Calculated properties

1. Sc5In2N7 (space group C2/m), +1.6% biaxial strain in the (010) plane, other dimensions held: PBEsol energy difference ΔE with respect to the unstrained lattice 8.552 meV/atom, mean in-plane stress (negative in compression) 7.444 GPa
2. Bi5SbSeTe8, freestanding sheet, -0.75% uniaxial strain along a shortest lattice vector: PBEsol energy difference ΔE with respect to the unstrained lattice 0.317 meV/atom, uniaxial membrane stress (negative in compression) -0.425 N/m
3. ordered Sn0.375Ge0.625 (space group #8), +6.75% shear strain between [010] and [100]: PET-OMat-S (machine-learned potential) energy difference ΔE with respect to the unstrained lattice 9.432 meV/atom, shear component of the stress tensor 1.578 GPa
4. Bi3SbTe6, freestanding sheet, +1.6% biaxial strain in its plane: LDA energy difference ΔE with respect to the unstrained lattice 4.034 meV/atom, mean in-plane 2D stress (positive = tensile) 1.208 N/m
5. TiSnBa2O6 (space group #123), +4.5% shear strain between [100] and [001]: rigid-ion Morse (force field) energy difference ΔE with respect to the unstrained lattice 9.478 meV/atom, shear component of the stress tensor 5.031 GPa
6. TiSi3O8 (space group #160), +1.12% shear strain between [0001] and [1-100]: LDA energy difference ΔE with respect to the unstrained lattice 0.202 meV/atom, shear component of the stress tensor 0.319 GPa
7. SiO2 (space group #119), +0.75% biaxial strain in the (100) plane: PBEsol energy difference ΔE with respect to the unstrained lattice 0.707 meV/atom, mean in-plane stress (negative in compression) 0.881 GPa
8. PtHfS4 (space group #10), +1.6% biaxial strain in the (001) plane, other dimensions held: LDA (VWN) (remark: doubtful: it includes the strain energy of another functional's geometry) energy difference ΔE with respect to the unstrained lattice 10.03 meV/atom
9. GaLiCs2H4F2 (space group #12), -2% uniaxial strain along [001]: PBEsol energy difference ΔE with respect to the unstrained lattice 1.233 meV/atom, uniaxial stress (tension positive) -1.286 GPa
10. MgZnAl4O8 (space group F-43m), +1.5% biaxial strain in the (111) plane, other dimensions held: CHGNet 0.3.0 (machine-learned potential) energy difference ΔE with respect to the unstrained lattice 5.418 meV/atom, mean in-plane stress (negative in compression) 5.675 GPa
11. Sc2YN3 (space group #12), +1% biaxial strain in the (001) plane: PBE energy difference ΔE with respect to the unstrained lattice 3.235 meV/atom, mean in-plane stress (negative in compression) 4.038 GPa
12. ordered Sc0.8In0.2N (space group #166), +1.5% biaxial strain in the (10-10) plane: PET-MAD-S 1.6 (machine-learned potential) energy difference ΔE with respect to the unstrained lattice 7.099 meV/atom, mean in-plane stress (negative in compression) 6.327 GPa